Calculated properties

CdHg3ZnSe5 [Imm2] (at 2 GPa) was studied in r2SCAN, where its longest distance from Cd to its first shell of neighbours equals 2.617 Å and its change in volume equals -3.414 %.